r²SCAN gives RhSrSi2(100) in P2_1/m (top layer Sr, then Si) an outer atoms move out from slab middle (Sr) of -0.11 Å.
HSE06 predicts that GaIn2Cu3Se6(001) in C2 (top layer CuInSe, then Se, from the bulk band edges) has an electron affinity of 4.65 eV.
r²SCAN predicts that interstitial zinc diffusion in HZO (HfZrO4) (ordered ferroelectric, +2 charge state) (remark: this method missed its lab check) has a migration barrier (along [1 0 0]) of 1.59 eV.
r²SCAN predicts that the (001) surface of La2MgPd4Al3 in P-4m2 (ending in half a plane of Pd over MgAl) has a work function of 3.69 eV.
r2SCAN+rVV10 with HSE06 band edges predicts that Mg vacancy in MgZnTe2 in I-42d (remark: further charges may be stable) has a zero phonon line (electron capture at charge -1) of 1.66 eV, a relaxation energy (electron capture at charge -1) of 0.39 eV, a mean phonon energy (electron capture at charge -1) of 17 meV, a lower bound on the Huang Rhys factor (electron capture at charge -1) of 22.5, a classical barrier to nonradiative capture (electron capture at charge -1) of 1.05 eV and an emission peak if radiative (electron capture at charge -1) of 1.27 eV.
HSE06 predicts that Sr vacancy in Sr2InTaO6 in I4/m (remark: further charges may be stable; The perfect crystal gains by a distortion that a defect or a carrier set off in another calculation, so it is probably unstable at 0 K, and these numbers are for the undistorted form) has a transition level above valence band (+4/+3) of 0.27 eV, a transition level below conduction band (+4/+3) of 5.63 eV, a transition level above valence band (+3/+2) of 0.65 eV, a transition level below conduction band (+3/+2) of 5.25 eV, a transition level above valence band (+2/-2) of 1.03 eV and a transition level below conduction band (+2/-2) of 4.87 eV.
r2SCAN+rVV10 gives the (001) surface of Cd2Sn2SbAs3 in C2 (ending in Sb over Cd) a work function of 4.24 eV.
r²SCAN predicts that a neutral tungsten vacancy (VW) in orthorhombic scandium tungstate (Wyckoff position 4c at (0, 0.98, 0.25), W-rich limit) has a formation energy of 13.02 eV.